DFT (PBEsol) gives the (100) surface of Cd1 Mg1 Te5 Zn3 [Imm2] (film thickness 8.8 Å) an ionization potential (IP) of 5.3 eV.
DFT (PBEsol) predicts that a Mn_Ga center in D03 Fe3Ga [Fm-3m] (site fraction 1/8) has a density of states N(E) averaged over approximately EF ± 0.4 eV of 1.036 states/eV per atom, a spin polarisation in the vicinity of the Fermi level of -10.29 %, a total spin magnetic moment of the cell of 47.65 Bohr magnetons and a largest atomic spin magnetic moment of 2.486 Bohr magnetons.
GW (G0W0 from r²SCAN) gives Sb2Ge2O7 [C2/m] a theoretical energy gap of 3.1 eV.
HSE06 hybrid DFT predicts that a neutral V_Al center in Al2 Cu1 Rh3 [P4/mmm] (24-atom cell, chemical potentials of the pure elements) (remark: doubtful: it includes the strain energy of another functional's geometry) has a formation energy of 4.8 eV.
r2SCAN meta-GGA gives the (100) surface of Cu8 Se1 [I4/mmm] (film thickness 7.8 Å) an E_surf of 1.0 J/m².
r2SCAN meta-GGA predicts that a neutral V_C center in C1 N4 Ta5 [P-6m2] (40-atom cell, chemical potentials of the pure elements) has a formation energy of 2.2 eV.
r2SCAN meta-GGA predicts that the (001) surface of O6 Rh2 W1 [P42/mnm] (film thickness 9.0 Å) has a CBM depth below vacuum of 4.2 eV.
vdW-DF2 gives a S_O center in Ba2 Fe1 Nb1 O6 [Fm-3m] (site fraction 1/24) (remark: not the ground state; doubtful: it includes the strain energy of another functional's geometry) an energy of substitution of 3.3 eV.
SevenNet-0 (machine-learned potential) predicts that an O_N center (next to 6 Hf) in ordered Hf1.5Zr0.5N [P-3m1] (site fraction 1/12) has an energy of substitution of -0.8 eV.
r2SCAN meta-GGA predicts that the (11-20) surface of In1 Na1 Se2 [R-3m] (film thickness 7.9 Å) has an average nearest-neighbor distance ⟨dNN⟩ of 2.691 Å, a film thickness t from the outermost nuclear positions of 6.903 Å and a closest atom–atom distance of 2.602 Å.
DFT (PBEsol) gives a neutral La_i center in Au1 La2 Mg4 Ni1 [Amm2] (32-atom cell, chemical potentials of the pure elements) a formation energy of 2.3 eV.
r²SCAN+D4 gives Cs1 Hg1 Na1 Te2 [C2/m] a theoretical widest gap in the density of states around EF of 2.015 eV and a theoretical energy separation between the highest filled and lowest empty states of 2.015 eV.
DFT (PBEsol) gives a neutral In vacancy (next to 3 Ag and 6 In) in Au3Ag3In2 [P3m1] (32-atom cell) a density of states N(E) averaged over approximately EF ± 0.4 eV of 0.343 states/eV per atom.
BEEF-vdW gives Ag5 Ir8 Rh1 [Amm2] (remark: doubtful: it includes the strain energy of another functional's geometry) a ΔHf of 0.3 eV/atom.
r²SCAN+rVV10 gives a neutral V_Al center (site 1 of 3) in Al3 Ga3 In1 N7 [R3m] (42 atoms per supercell) (remark: doubtful: the moment doesn't fit the electron count, so bands are partly filled on this k-mesh) a total spin magnetic moment of the cell of 2.843 Bohr magnetons and a largest atomic spin magnetic moment of 0.609 Bohr magnetons.
SevenNet-l3i5 (machine-learned potential) predicts that the (110) surface of Ti4TaAl5 [P4/mmm] (7.9 Å film) has an E_surf of 1.6 J/m².
r2SCAN meta-GGA gives a neutral He_i center in Fe1 I1 K2 O6 [Fm-3m] (40 atoms per supercell) (remark: not the ground state; doubtful) a theoretical widest gap in the density of states around EF of 0.545 eV and a theoretical energy separation between the highest filled and lowest empty states of 0.545 eV.
DFT-LDA predicts that the (001) surface of Ge3 Sc1 [Cmcm] (film thickness 7.6 Å) (remark: doubtful: it includes the strain energy of another functional's geometry) has an E_surf of 1.2 J/m².
HSEsol predicts that the (100) surface of Ag2GeSTe2 [Cmc21] (13.0 Å film) has a CBM depth below vacuum of 4.3 eV.
HSE06 hybrid DFT predicts that Co1 Ir8 [I4/mmm] (remark: doubtful: it includes the strain energy of another functional's geometry) has a ΔHf of 0.1 eV/atom.
HSE06 hybrid DFT gives the (11-20) surface of In3Te [R-3m] (8.2 Å film) a WF of 4.0 eV.
HSE12 gives a P_Zn center in orthorhombic perovskite ZnGeO3 (25% P doping) (remark: doubtful: the cells may differ in a second way, such as a distortion that only some of them made, so their differences needn't come from the stated change) a theoretical widest gap in the density of states around EF of 1.191 eV and a theoretical energy separation between the highest filled and lowest empty states of 1.191 eV.
HSE06 hybrid DFT gives a neutral V_Ge center (site 5 of 5) in Ge11 Sn1 [P31m] (germanium-rich, 36 atoms/cell) (remark: doubtful: it includes the strain energy of another functional's geometry) a formation energy of 2.9 eV.
HSE06 hybrid DFT predicts that the (110) surface of Au4 Ca5 Pd1 [P4/mmm] (film thickness 10.0 Å) (remark: doubtful: it includes the strain energy of another functional's geometry) has an E_surf of 0.6 J/m².